With LDA, we obtain for MgIn2Se2Te2 [C2] (under biaxial strain of -1.2% in the (001) plane) a CBM effective mass of 0.13 m₀.
Calculations on Ge2ZnO2Cl2 [C2/m] with LDA yield a CBM effective mass of 0.65 m₀.
Calculations on GeBi2Te4 [R-3m] (under biaxial strain of -1% in the (10-10) plane) with TASK yield a CBM effective mass of 0.17 m₀.
Calculations on ordered Al0.625Ga0.375N [C222] (uniaxial [100] strain of -1.5%) with mBJ yield a CBM effective mass of 0.37 m₀.
With r2SCAN+SOC, we obtain for CsSiN [P4/nmm] (remark: doubtful: the cells may differ in a second way, such as a distortion that only some of them made, so their differences needn't come from the stated change) a CBM effective mass of 4.60 m₀.
Calculations on Cs2LiCoC6N6 [Fm-3m] with r²SCAN (remark: doubtful) yield a CBM effective mass of 6.47 m₀.
Calculations on Sr2YSbO6 [P21/c] (at 8 GPa) with r²SCAN yield a CBM effective mass of 0.53 m₀.
Calculations on post-aragonite SrCO3 with r²SCAN (remark: doubtful) yield a CBM effective mass of 2.56 m₀.
Calculations on InAs7O12 [P1] with r2SCAN+D3(BJ) yield a CBM effective mass of 1.64 m₀.
Calculations on Ca10N4SeS3 [P1] with r²SCAN yield a CBM effective mass of 0.37 m₀.
With GGA-PBEsol, we obtain for KAuCdS2 [P2/c] (uniaxial [100] strain of -0.5%) a CBM effective mass of 0.41 m₀.
With mTASK, we obtain for N-Nb2O5 a CBM effective mass of 0.71 m₀. In experiments on Nb2O5 (phase not stated), the electron mass is 3 m_e (density-of-states).
Calculations on Hg3PbS2Se2 [Cmm2] with MS2 yield a CBM effective mass of 0.36 m₀.
Calculations on V2MoO8 [Cmm2] with mBJ yield a CBM effective mass of 1.32 m₀.
With r2SCAN+rVV10, we obtain for PbBi2S4 [R-3m] a CBM effective mass of 0.24 m₀.
Calculations on Pb3Mg3S2Se4 [P-3m1] with r²SCAN yield a CBM effective mass of 0.46 m₀.
Calculations on NaLiZnS2 [P3m1] (under biaxial strain of -0.75% in the (0001) plane) with WC yield a CBM effective mass of 0.20 m₀.
Calculations on C20H20S2 [P-1] with r²SCAN (remark: doubtful) yield a CBM effective mass of 2.33 m₀.
With HSE, we obtain for MgZnS2 [P3m1] a CBM effective mass of 0.22 m₀.
With LDA, we obtain for BaSrLaBiO6 [Cm] (in the unit cell of BaSrLaTaO6) a CBM effective mass of 0.49 m₀.
Calculations on orthorhombic Bi2Se3 [Pnma] (under uniaxial strain of +1.5% in the [010] direction, other dimensions fixed) with r²SCAN yield a CBM effective mass of 0.32 m₀. Experiment gives unstrained Bi2Se3 (R-3m) an electron mass of 0.16 m_e (density-of-states, from transport, extrapolated to band edge).
With r²SCAN, we obtain for Cd3Be2Se4Te [R3m] a CBM effective mass of 0.14 m₀.
Calculations on BeCd3Te3S [R3m] with GGA-PBEsol yield a CBM effective mass of 0.12 m₀.
Calculations on KCaClBr2 [Cmcm] with LDA yield a CBM effective mass of 0.69 m₀.
Calculations on Te2Se [P63mc] (uniaxial [0001] strain of -1.5%) with LDA yield a CBM effective mass of 0.11 m₀.
With r²SCAN, we obtain for CsAlAsH [P3m1] (under biaxial strain of +2.4% in the (0001) plane) a CBM effective mass of 0.19 m₀.
With r²SCAN, we obtain for C6H5NSe3 [P21/m] (pressure: 1 GPa) a CBM effective mass of 1.35 m₀.
With r²SCAN, we obtain for Mg2Hg3ZnS6 [P3m1] (pressure: 1 GPa) a CBM effective mass of 0.14 m₀.
Calculations on MgMoO4 [I41/a] with HSE yield a CBM effective mass of 1.19 m₀.
With r²SCAN, we obtain for orthorhombic BaTiO3 a CBM effective mass of 0.83 m₀. As measured, BaTiO3 (P4mm) has an electron mass of 6.5 m_e.
With r²SCAN, we obtain for Ca2HfS4 [Pbam] (in the unit cell of Sr2HfS4) a CBM effective mass of 0.61 m₀.
Calculations on cubic perovskite AgTaO3 (in the unit cell of KTaO3) with SCAN+rVV10 yield a CBM effective mass of 0.35 m₀.